one Cu atom dissolved in the fluorosilicate dielectric (SiOF) with 7% F, q = +2 e, Fermi level in mid-gap, arithmetic mean over the global-minimum sites of the cells by HSE06 on r2SCAN geometries (remark: not checked against measurements; the glass is a bond-switching model) → solution energy (atomic Cu reference) 1.31 eV
Ta_4 on bare Si(100)-p(2×2) featuring buckled surface dimers, no passivation, lowest-energy flat-lying configuration by r2SCAN+rVV10 (remark: an atom lies within the surface; the flat form isn't level) → minimum Ta–Ta distance within the cluster 2.66 Å, minimum distance to surface Si atoms 2.53 Å, cluster net charge from Bader analysis 2.61 e, μ_spin(cluster), Hirshfeld 1.3 μB, adhesion energy relative to the free cluster frozen in its supported geometry (positive = bound) 14.48 eV
gaseous MnI3, name: manganese triiodide by ωB97M-V//ωB97X-D3(BJ) (remark: not checked against measurements; spin-contaminated; probably a little low, as the bonds to iodine come out too short) → electron affinity at the fixed neutral geometry 3.40 eV
Pca2_1 HfO2 (001) slab in vacuum (6 cation layers), polarized along c, with F⁻ adsorbates on the positive surface and fluorine substituted for oxygen on the negative, each at a coverage of 1 per 26 Å² by one-shot HSE06 on r2SCAN+rVV10 orbitals and geometries (remark: not checked against measurements) → γ_surf (mean of both faces, relative to the crystal and free HF and H2O at 0 K) 1.08 J m⁻², relative energy (references: monoclinic P21/c bulk, free HF and free H2O, 0 K) 365.9 meV per cation, parent-crystal ΔE vs. bulk monoclinic (P21/c) 71.9 meV per cation
gas-phase reaction HfCl4 + SiH(OSiH3)3 → HfHCl3 + SiCl(OSiH3)3, second reactant: a molecular model of a hydride; surface modeled: silica by CCSD(T)//ωB97X-D3(BJ) (remark: not checked against measurements) → enthalpy of reaction at 298 K 96.0 kJ/mol
bare TiN(100), MoCl5 adsorbed on a full inhibitor layer of HCOOH (bound by HCOOH → CHO2* + ½ H2; 5.6 per nm²), 1.78 nm² cell by rev-vdW-DF2//r2SCAN+rVV10 (remark: not checked against measurements; the adsorbed precursor is ionized, so this holds only at about one per cell) → energy change on adsorption of the intact molecule (negative if bound) -1.12 eV
amorphous MoO3 with 4.1 OH/nm² (model of the native oxide on Mo), reaction O-H* + Hf(NMe2)4 → O-Hf(NMe2)3* + HNMe2 (Hf(NMe2)4 = tetrakis(dimethylamido)hafnium) at a full inhibitor layer of butanethiol (bound by BuSH + OH* → C4H9S* + H2O; 4.1 per nm²), less one molecule per cell,, simulation cell cross-section 1.46 nm² by rev-vdW-DF2//r2SCAN+rVV10 (remark: not checked against measurements; one patch of a glass that a learned potential made) → reaction energy before product desorption, relative to the separated reactants -2.13 eV, ΔE, separated reactants → separated products -1.01 eV
RuO4 adsorbed on α-cristobalite SiO2(101) with 4.9 Si-CH3 per nm², adsorbed without dissociation, 0.61/nm² by rev-vdW-DF2//r2SCAN+rVV10 (remark: not checked against measurements; at best metastable, as a reacted form is lower in r2SCAN+rVV10) → ΔE_ads (negative means binding) -0.25 eV
Al3Sc, A step (close-packed, with a square microfacet) on the (111) surface, L12 structure, unreconstructed, one layer high, from the vicinal (112) surface with terraces 6.7 Å wide, second lowest-energy edge termination in PBEsol at midway chemical potentials, whose least coordinated atom is Al with 7 neighbours, with 0.33 fewer Sc atoms per period than the crystal and its terraces would have by LDA on rescaled PBEsol geometries (remark: such dipoles came out smaller than the few measured ones) → step dipole moment per repeat unit (positive when it reduces the work function) 0.255 D
Ru interstitial defect in hydrogenated a-C with 36 at.% H, q = -1 e, Fermi level in mid-gap, arithmetic mean over the global-minimum sites of the cells by PBEsol on r2SCAN geometries (remark: not checked against measurements; the glass is a bond-switching model; the glass settled further in some cells) → incorporation energy with respect to bulk Ru 3.46 eV, solution energy (atomic Ru reference) -4.30 eV
interstitial O in amorphous In-Ga-Zn-O with an In:Ga:Zn atomic ratio of 1:4:1, at a site where it rests at charge 0 as a peroxide ion, with O bonded to Ga at 2.06 Å, In at 2.26 Å, Zn at 2.29 Å, and O bonded to Ga at 1.97 Å, In at 2.17 Å, Fermi level at the conduction band minimum, against ½O2 by DD-PBE0 (remark: a learned potential made the glass; not checked against measurements, and a related check on crystals missed; a single hole may be bound too weakly; one site in one model) → charged-state formation energy (q = -1) 0.26 eV
OH-terminated amorphous Al2O3 (7.2 OH nm⁻²), bis(ethylbenzene)molybdenum adsorbed on a full inhibitor layer of acetylacetone (enol) (bound by Hacac + OH* → C5H7O2* + H2O; 3.6 per nm²), less one molecule per cell,, simulation cell cross-section 1.11 nm² by optB88-vdW//r2SCAN+rVV10 (remark: not checked against measurements; crowded by its periodic images; one patch of a glass that a learned potential made; the slab has a lower form) → energy change on adsorption of the intact molecule (negative if bound) -1.00 eV
a free-standing (100) film of 6 cation layers cut from monoclinic (P21/c) ZrO2, bare by one-shot HSE06 on r2SCAN+rVV10 orbitals and geometries (remark: not checked against measurements) → γ_surf (mean of both faces) 1.63 J m⁻², ΔE vs. bulk monoclinic (P21/c) 468.5 meV per cation
SnF4(001), reaction Sn(py)2* + 4 F* → Sn vacancy + SnF4(py)2(g) (py = pyridine) at a top Sn atom (originally bonded to 6 F), 1.65 nm^2 surface supercell by RPBE//r2SCAN+rVV10 (remark: not checked against measurements; a state may be metastable) → etch product desorption energy 0.68 eV
H interstitial defect in amorphous InGaZnO4, cooling rate = 270 K/ps by DD-PBE0 (remark: a learned potential made the glass; not checked against measurements; some of its traps are shallow in r2SCAN, and may ionise in a larger cell) → site-to-site variation (standard deviation) of the +1/-1 defect level 0.23 eV, σ of ε(+1/-1) over sites, after any downhill hop at each charge 0.21 eV
polar dissociation of an isolated AsH2(OH) molecule to AsH2⁺ and OH⁻ by electron impact by PBE0-D3(BJ)//ωB97X-D3(BJ) (remark: not checked against measurements) → minimum energy thermochemically required for the reaction at 0 K 11.08 eV
isolated rhodium adatom at an A step on Rh(111) by r2SCAN+rVV10 (remark: this method missed its lab check on barriers; the slab's magnetism may be an artefact) → Ed on the upper terrace (hop mechanism) 0.164 eV, ledge diffusion barrier, hopping at the foot of the step 0.733 eV, E_hop for descent over the step (from the upper edge) 0.631 eV, additional step-edge barrier for hopping down, taken as descent saddle energy minus terrace saddle energy 0.491 eV, exchange barrier for interlayer transport down the step, measured from the upper-edge site 0.353 eV, ES barrier for descent by exchange, E_saddle(step) − E_saddle(terrace) 0.213 eV
a 5-atom Ir cluster on bare NiAl(110), lowest form found, unreacted with the surface by r2SCAN+rVV10 (remark: this method missed its lab check; a larger cell may hold a lower, longer shape; rests on an intact structure that is metastable against reacting with the surface) → −E_form per atom of the adsorbed cluster, relative to isolated adatoms (positive = stable) 0.57 eV, detachment energy of one atom to an isolated adatom 0.84 eV, formation energy per atom relative to the bulk metal 1.31 eV, average binding energy per atom of the supported cluster, free-atom reference (positive = bound) 6.26 eV, energy required to break up into separate 3- and 2-atom clusters on the surface 1.00 eV
TiO2/ZrO2 superlattice (rutile phase, (001) stacking), fully relaxed I-4 cell, repeat of 2 + 2 cation layers, referred to ideal rutile axes, a no longer than b by PBEsol on r2SCAN+rVV10 geometries (remark: this method missed its lab check) → electronic dielectric constant along a 5.97, ε∞ (E ∥ b) 5.97, clamped-ion dielectric constant in the c direction 6.79
Ru(0001) with 1 ML of H in fcc sites, C atom (in C2H3; bonded to 2 H and C, and to Ru of the surface) of reacted C2H2 (turned into C2H3 (with H from the slab, on Ru)), surface coverage 0.99 nm⁻² by r2SCAN+rVV10 (remark: other products may be lower) → shortest C-H bond distance 1.08 Å, longest C–H bond 1.09 Å, interatomic distance between bonded C atoms 1.40 Å, bond length between adsorbate C and surface Ru 2.30 Å, height relative to the topmost heavy atom of the surface before adsorption 2.4 Å
Ir(111), with a quarter layer of O in fcc hollows (2×2), C atom (in C6H15O3Si; bonded to 2 H, O and C; C-O 1.42 Å, C-C 1.51 Å; one of 2 alike) of reacted Si(OEt)4 (split into C6H15O3Si (on Ir and O) and C2H5O (on Ir)), coverage 0.98 per nm² by r2SCAN ΔSCF on r2SCAN+rVV10 geometries (remark: not checked against measurements; other products may be lower) → core-level C 1s binding-energy shift (relative to C bonded to 2 H, O and C in gaseous Si(OEt)4, after adding the adsorbate-free surface's work function) -0.66 eV, initial-state part of the C 1s shift (relative to C bonded to 2 H, O and C in gaseous Si(OEt)4, after adding the adsorbate-free surface's work function) 1.14 eV, final-state (screening) part of the C 1s shift (relative to C bonded to 2 H, O and C in gaseous Si(OEt)4, after adding the adsorbate-free surface's work function) -1.80 eV
polar Pca2₁ phase of HfO2 with 6.25 cat.% V and N on 3.12% of anion sites, relaxed lattice parameters and positions (zero stress), one Hf30V2O62N2 SQS, no configurational averaging by DFT (LDA) → tr(ε^S)/3 (static, relative) 23.3, static dielectric constant along the long a axis at fixed strain 20.5, clamped static relative permittivity along b 25.3, static relative permittivity εr along the polar c-axis at constant strain 24.1
the gas-phase protolysis MoO2F2 + CH3OH → MoO2(CH3O)F + HF by transition-state theory with Eckart tunneling on CCSD(T)//ωB97X-D3(BJ) (remark: the same calculation in ωB97M-V missed its lab check on rates; its basis overbinds saddles with such heavy atoms, so the barrier is probably too low) → decadic logarithm of the reaction rate constant in cm³ per molecule per second at 100 °C in the high-pressure limit -14.6, decadic logarithm of the reaction rate constant in cm³ per molecule per second at 200 °C in the high-pressure limit -14.5, decadic logarithm of the reaction rate constant in cm³ per molecule per second at 300 °C in the high-pressure limit -14.5, decadic logarithm of the reaction rate constant in cm³ per molecule per second at 400 °C in the high-pressure limit -14.4
dissociation of AlH3(NH3)⁺ into AlH3⁺ and NH3 in the gas phase by ωB97M-V//ωB97X-D3(BJ) (remark: not checked against measurements) → 0 K dissociation energy 2.58 eV